With B3LYP-D4/C-PCM, we obtain for the third transition state in the aqueous cleavage of the Si-F bond of Si(OSiH3)(OH)2-F (a cluster model of fluorinated SiO2) by water (3 further explicit waters, in pure water, associative path; at this point: Si-F breaks) a distance between the central Si and the leaving F of 2.302 Å and an imag. freq. (abs. value) of 203 cm^-1.